- amorphous W4N with one added Li atom, starting positions at the largest voids, after relaxation, mean over sites: DFT-r2SCAN (remark: a learned potential made the glass) Bader charge of Li at its equilibrium site 0.82 e, Bader volume of Li at its equilibrium site 2.5 Å³, Li magnetic moment at the energy minimum 0 Bohr magnetons, relaxed NN distance around Li 1.83 Å